Simulation summary

Mo₆SnPb (Pm-3, cubic)
functional: PET-OMAD-S (machine-learned potential)
lowest optical phonon at the zone centre (negative if imaginary): 96.47 cm⁻¹

ordered Hf₀.₅Ti₀.₅O₂ (Pm, monoclinic), with the lattice vectors of HfZrO₄
functional: DFT-r2SCAN
remark: doubtful
electron effective mass: 2.29 m_e